Computed values

With DFT (PBE), we obtain for PbSiC2 (R3m) a formation enthalpy of 0.83 eV/atom. With DFT (PBE), we obtain for rhombohedral ordered Na$_{0.5}$Li$_{0.5}$Ta$_{0.5}$Nb$_{0.5}$O$_{3}$ (#146) (remark: doubtful: it includes the strain energy of another functional's geometry) a formation enthalpy of -2.61 eV/atom. Calculations on CuNb (Pm-3m) with DFT (PBEsol) yield a formation enthalpy of 0.19 eV/atom. With DFT-LDA, we obtain for HfMoN2 (P-6m2) (remark: doubtful: it includes the strain energy of another functional's geometry) a formation enthalpy of -1.48 eV/atom. With DFT (PBE), we obtain for SiPdGe (P4/nmm) a formation enthalpy of 0.05 eV/atom. Calculations on trigonal IrOTe (#156) with r²SCAN+rVV10 yield a formation enthalpy of -0.06 eV/atom. Calculations on trigonal AsGaIn$_{2}$P$_{2}$ (#156) with DFT (PBE) yield a formation enthalpy of -0.29 eV/atom. With DFT-LDA, we obtain for tetragonal FeMnV$_{2}$ (#123) (remark: doubtful: it includes the strain energy of another functional's geometry) a formation enthalpy of -0.27 eV/atom. Calculations on SrFeO2 (P4/mmm) with PW91 yield a formation enthalpy of -1.55 eV/atom. With r2SCAN meta-GGA, we obtain for stannite Cu2HgGeS4 (I-42m) (remark: doubtful: it includes the strain energy of another functional's geometry) a formation enthalpy of -0.38 eV/atom. Calculations on InB5P6 (Amm2) with rev-vdW-DF2 yield a formation enthalpy of 0.26 eV/atom. With r2SCAN meta-GGA, we obtain for hexagonal MoO$_{6}$Re (#191) a formation enthalpy of -1.85 eV/atom.